First-principles data

the gas-phase reaction SiH3(NEt2) → SiH4 + EtN=CHMe | ωB97M-V//PBE0-D3(BJ) in PySCF (remark: not checked against measurements) | one-step enthalpic barrier at 298 K: 297.7 kJ mol⁻¹
the aqueous cleavage of the Si-N bond of Si(NH2)2F-N(SiH3)2 (a cluster model of silicon nitride) by H3PO4, 3 further explicit waters, etchant at 1 mol/L, associative path | ωB97M-V/SMD//B3LYP-D4 (remark: this method missed its lab check; probably overstates the barrier, as another protonated group would leave first; ωB97M-V's Si-N barriers are far below those from measured etch rates) | activation free energy at 25 °C (largest rise from the reactants or any earlier minimum): 46.4 kJ mol⁻¹ | log10 of the Eyring rate constant per bond (s⁻¹) at 25 °C and 1 M etchant: 4.7
C (Fd-3m), N on C's site, charge -1 | DFT (PBEsol) (remark: from a small supercell, whose images affect the defect strongly) | minimum principal value of the onsite force-constant tensor Φ_ii of the nitrogen atom: 22.4 eV/Å² | middle eigenvalue of the on-site force-constant matrix of N: 52.6 eV/Å² | on-site force constant of N along the stiffest direction: 52.6 eV/Å²
indium gallium zinc oxide InGaZnO₄ (P2/m), selenium-on-oxygen substitution, ordered-cation cell, O site, neighbours 1 Ga + 3 In, d_avg = 2.15 Å, M = 0 μB (q = +6), M = 1 μB (q = +5), metastable at q = +6 | HISS (remark: it has rearranged away from the named sites; the same atoms are lower as another defect; one charge is never the lowest (negative U); an unsure charge correction; one vibration describes it poorly; from an extrapolated curve; such values missed their lab check) | Huang–Rhys factor in charge state +5, starting from the geometry of charge state +6: 97